Simulation summary

a Zn3STe2(11-20) slab (P3m1) (6.2 Å film) was studied in PBEsol, where its EA equals 3.7 eV. A two-dimensional structure of ordered InSe0.5S0.5 (P-3m1) (1 layer) was studied in r²SCAN+D4 (remark: doubtful), where its EA equals 4.3 eV. a CaPbS2(11-20) slab (R-3m) (6.1 Å film) was studied in LDA, where its EA equals 3.9 eV. Within RPBE, an ordered Hf0.5Zr0.5O2(001) slab (P21/m) (14.3 Å film) (remark: doubtful: the cells may differ in a second way, such as a distortion that only some of them made, so their differences needn't come from the stated change) is found to have an EA of 1.7 eV. A two-dimensional structure of Mo3S4Se2 (Cm) (1 layer) was studied in LDA (remark: doubtful), where its EA equals 4.0 eV. a rocksalt RbH(110) slab (4.2 Å film) was studied in PBEsol, where its EA equals 0.9 eV. A two-dimensional structure of rhombohedral MoS2 (2 layers) was studied in LDA (remark: doubtful), where its EA equals 4.4 eV. In experiments on MoS2 (P63/mmc), the electron affinity is 4 eV. Within r²SCAN, a two-dimensional structure of ordered Sb2Te1.75S1.25 (remark: doubtful) is found to have an EA of 4.3 eV. A sheet of GaTe (R3m) (1 layer) was studied in LDA, where its EA equals 4.0 eV. an ordered Si1.5Ge0.5C(100) slab (Imm2) (6.4 Å film) was studied in PBEsol, where its EA equals 4.8 eV. Within PBE, the (100) surface of Sc4O3Se2S (C2) (4.4 Å film) is found to have an EA of 3.6 eV. Within LAK, a (110)-oriented slab of NaCl (about 8 Å thick, with Ag for the outermost Na) is found to have an EA of 4.2 eV. A two-dimensional structure of ordered GaTe0.25Se0.25S0.5 was studied in HSE06 (remark: doubtful), where its EA equals 3.8 eV. Within HSE06@PBE, a two-dimensional structure of BN (P-6m2) (2 layers) (remark: doubtful) is found to have an EA of 1.0 eV. In experiments on BN (cubic, F-43m), the electron affinity is -0.3 eV. Within PBE+D3(BJ), a sheet of Hf2TiS6 (C2/m) (1 layer) is found to have an EA of 5.6 eV. Within r²SCAN, an antifluorite Mg2Ge(311) slab (Fm-3m) (17.3 Å film) is found to have an EA of 3.7 eV. The (100) surface of Ag2Se (Cmcm) (6.8 Å film) was studied in LDA, where its EA equals 4.4 eV. Within PBEsol, a P substitutional on S (PS) in a sheet of WSSe (1 in 12) (remark: doubtful) is found to have an EA of 5.6 eV. Within PBE, a beta-Si3N4(0001) slab (7.3 Å film) is found to have an EA of 3.9 eV. Measurements on Si3N4 (amorphous) find an electron affinity of 2.1 eV. Within PBE, an ordered Sn0.5Ge0.5O2(100) slab (P-421m) (4.7 Å film) is found to have an EA of 5.7 eV. a MgSiN2(11-20) slab (P3m1) (4.7 Å film) was studied in LDA, where its EA equals 4.0 eV. Within PBEsol, a Sn2GePb(11-20) slab (P3m1) (4.5 Å film) is found to have an EA of 4.3 eV. A two-dimensional structure of WAsBr (under +2% of biaxial strain in its plane) was studied in LAK (remark: doubtful), where its EA equals 4.9 eV. A two-dimensional structure of MoSSe (P63mc) (1 layer) was studied in LDA (remark: doubtful), where its EA equals 4.6 eV. Within r²SCAN, an ordered Si0.5Ge0.5O2(100) slab (P21) (4.3 Å film) is found to have an EA of 3.5 eV. Within PBEsol, an ordered Sn0.5Ge0.5Se0.5Te0.5(11-20) slab (R3m) (6.3 Å film) is found to have an EA of 4.2 eV. Within HSE06@PBE, a LiInSe2(010) slab (Pna21) (12.6 Å film) is found to have an EA of 3.9 eV. Within LDA, an ordered Mg0.5Zn0.5Se(11-20) slab (P3m1) (10.2 Å film) is found to have an EA of 4.0 eV. Within MS2, a BC2N(110) slab (P2221) (5.1 Å film) is found to have an EA of 4.0 eV. an ordered Cd0.5Hg0.5S(100) slab (Pmn21) (4.2 Å film) was studied in PBEsol, where its EA equals 4.0 eV. Within PBE, a SnSeS(110) slab (Imma) (13.3 Å film) is found to have an EA of 5.3 eV. an ordered In0.5Ga0.5P0.5As0.5(11-20) slab (P3m1) (6.1 Å film) was studied in HSEsol, where its EA equals 4.2 eV.